DFT results

molybdenum vanadium carbide Mo2VC2 (R-3m) by LDA => density of states within about 0.2 eV of the Fermi level 0.543 states/eV per atom
platinum gallium silicide PtGaSi (P4/nmm) by r2SCAN => lattice constant a 4.100 Å, lattice constant c 5.931 Å, density 9.755 g/cm³, mean distance to the nearest neighbour 2.503 Å
zirconium cobalt boride ZrCo3B (Pm-3m), on the lattice of ZrRh3B by PBEsol (remark: without LO-TO splitting) => highest zone-center phonon 476 cm-1
ScSbV2O8 (P2) by r2SCAN (remark: doubtful) => electron effective mass 2.69 m_e
Ca-Mg-Au compound CaMgAu2 (P4/mmm), +1.2% shear strain between [100] and [001] by LDA => density of states within about 0.2 eV of the Fermi level 0.398 states/eV per atom, mean Fermi velocity 8.235 10⁵ m/s, energy relative to the unstrained cell 0.266 meV/atom, shear stress 0.388 GPa
V6IrGa (Pm-3) by PET-OMat-S (machine-learned potential) => formation energy -0.35 eV/atom
Sr-Pd-In compound SrPd4In (F-43m) by PET-OMat-S (machine-learned potential) => shear modulus (Hill average) 29.96 GPa, Young's modulus (Hill average) 81.47 GPa, elastic constant C11 130.2 GPa, elastic constant C12 79.77 GPa, elastic constant C44 33.64 GPa, Poisson's ratio (Hill average) 0.359
calcium zinc tungsten oxide CaZn3W4O16 (P2) by r2SCAN => volume 11.5 Å³/atom